Simulation summary

## [TaF(OH)₄(H₂O)](aq), octahedral, singlet
B3LYP-D4/C-PCM with no outer waters results
distance from the most positive H to its bonded O atom: 0.972 angstrom
vibrational zero-point energy: 204.1 kJ/mol
coordination number of tantalum: 6